DFT results

The (101) surface of tetragonal rubidium cobalt selenide (RbCo₂Se₂) in I4/mmm, no. 139 (slab thickness = 7.4 Å) was studied in DFT-r2SCAN, where its DOS near EF (about ±0.2 eV) equals 0.452 states/eV per atom, its spin polarisation in the vicinity of the Fermi level equals 20.95 % and its max. atomic spin moment ms equals 1.744 μ_B.